Crystal	Space group	Functional	Result
Cu2NiPt	I4/mmm	DFT-r2SCAN	electronic density of states near the Fermi level (within about 0.2 eV) 1.053 states/eV per atom; intraband plasma frequency ω_p (isotropic average) 6.036 eV; basal-plane Drude plasma energy ħω_p 6.309 eV; bare c-axis plasma frequency ω_p,c 5.448 eV; orientationally averaged ρλ figure of merit 7.348 10⁻¹⁶ Ω m²; (ρλ)_ab 6.500 10⁻¹⁶ Ω m²
V2C (divanadium carbide)	R-3m	DFT-PBEsol	electronic density of states near the Fermi level (within about 0.2 eV) 0.909 states/eV per atom; mean carrier speed at the Fermi energy 2.371 10⁵ m/s; intraband plasma frequency ω_p (isotropic average) 3.685 eV; basal-plane Drude plasma energy ħω_p 3.485 eV; bare c-axis plasma frequency ω_p,c 4.057 eV; orientationally averaged ρλ figure of merit 9.340 10⁻¹⁶ Ω m²
GaTi2Hf	Pmmm	DFT-HSE06	electronic density of states near the Fermi level (within about 0.2 eV) 0.932 states/eV per atom; mean carrier speed at the Fermi energy 2.994 10⁵ m/s; isotropic shear modulus μ (Hill approximation) 44.95 GPa; Hill-averaged Young's modulus 119.5 GPa; Poisson's ratio from the Hill-averaged bulk and shear moduli 0.330; polycrystalline longitudinal elastic wave velocity v_l 4.676 km s⁻¹
Sr4TeSI2	P2/m	DFT (LDA)	electronic density of states near the Fermi level (within about 0.2 eV) 0.536 states/eV per atom